Computed values

reaction CH3C(O)CHCCHC* + O* → CH2C(O)CHCCHC* + OH* on the Ir(111) surface
functional: harmonic transition-state theory on optB88-vdW//rev-vdW-DF2
remark: the same calculation in rev-vdW-DF2 missed its lab check on barriers; the barrier may be too low, as DFT didn't follow the whole path
log10 of the forward rate constant in s⁻¹ at 200 °C, per site at unit coverages: 1.9
log10 of the forward rate constant in s⁻¹ at 300 °C, per site at unit coverages: 3.7
log10 of the forward rate constant in s⁻¹ at 400 °C, per site at unit coverages: 4.9
common logarithm of the rate constant of the back reaction in s⁻¹ per site, at 300 °C and unit coverages: 5.9